the vanadium(II) oxide (121) surface in Pmmn, #59 (VO termination above VO) was studied in r2SCAN+U, where its μ_loc (topmost V atoms) equals 2.08 μ_B.

the ScVPt2Sn2 (010) surface in Pmn21, #31 (VPtSn termination above Pt) was studied in r2SCAN, where its μ_loc (topmost V atoms) equals 2.24 μ_B.

Within r2SCAN+U, the Co2Mn3O8 (110) surface in Pmn21, #31 (O termination above Mn (out of MnO), O (out of MnO2), MnO (out of MnO2), O (out of MnO), O and MnO) is found to have a μ_loc (topmost Mn atoms) of 2.59 μ_B.

Within r2SCAN, the Cu2FeSiSe4 (101) surface in I-42m, #121 (a half layer of Fe termination above Se) is found to have a μ_loc (topmost Fe atoms) of 3.08 μ_B.

the BaScCo4P4 (101) surface in P4/mmm, #123 (P termination above P and Co) was studied in r2SCAN, where its μ_loc (topmost Co atoms) equals 0.98 μ_B.

The (001) surface of YMnGe in Pnma (ending in half a plane of Mn over half a plane of Mn and Ge) was studied in r2SCAN, where its μ_loc (topmost Mn atoms) equals 4.20 μ_B.

Within r2SCAN+U, the NbVF6 (101) surface in P-1, #2 (a half layer of F termination above F) is found to have a μ_loc (topmost Nb atoms) of 0.46 μ_B and a μ_loc (topmost V atoms) of 2.21 μ_B.

Within r2SCAN, the PuPd (001) surface in Pnma, #62 (PuPd termination above PuPd) is found to have a μ_loc (topmost Pu atoms) of 5.14 μ_B.

Within r2SCAN, the CuMg5O6 (131) surface in C2/m, #12 (CuMg5O6 termination above CuMg5O6) is found to have a μ_loc (topmost Cu atoms) of 0.66 μ_B.

Within r2SCAN, the Hf2MnFe3 (01-12) surface in R-3m, #166 (a half layer of MnFe termination above Hf) is found to have a μ_loc (topmost Fe atoms) of 2.69 μ_B, a μ_loc (topmost Mn atoms) of 3.59 μ_B and a μ_loc (topmost Hf atoms) of 0.57 μ_B.

Within r2SCAN, the AgIrF6 (01-12) surface in R-3, #148 (F termination above 2 F) is found to have a μ_loc (topmost Ir atoms) of 0.81 μ_B.

Within r2SCAN, the (20-1) surface of Sc2CoSi2 in C2/m (ending in Sc over ScSi) is found to have a μ_loc (topmost Co atoms) of 0.80 μ_B.

Within r2SCAN, the α-copper(II) orthoarsenate (100) surface in P21/c, #14 (Cu termination above a half layer of O and O) is found to have a μ_loc (topmost Cu atoms) of 0.63 μ_B.

the C14H18Cu2N2O14 (1-10) surface in P-1, #2 (O (out of CO) termination above H (out of 3 H), a half layer of H, a half layer of O, a half layer of C, a half layer of O, a half layer of H, 2 H (out of 3 H), CO, C (out of CO) and C2H2) was studied in r2SCAN+rVV10, where its μ_loc (topmost Cu atoms) equals 0.68 μ_B.

Within r2SCAN, the Co4Si (101) surface in I4/m, #87 (a half layer of Si termination above Co) is found to have a μ_loc (topmost Co atoms) of 1.79 μ_B.

the Gd2Re3B6 (11-1) surface in C2/c, #15 (B termination above Gd) was studied in r2SCAN, where its μ_loc (topmost Gd atoms) equals 7.02 μ_B.